| crystal | symmetry | case | method | frequency of the lowest Γ-point optical mode (negative values denote imaginary frequencies) [cm-1] |
|---|---|---|---|---|
| Si | C2/m | +3.6% uniaxial strain along [100], other dimensions held | Tersoff (force field) | 103.2 |
| B2 AlPd | - | -1% biaxial strain in the (110) plane | DFT-PBEsol | 234.4 |
| SnPbCO | #156 | - | DFT (LDA) | 46.26 |
| Mo₂RuSi₆ | #164 | - | MACE-MPA-0 (machine-learned potential) | 87.55 |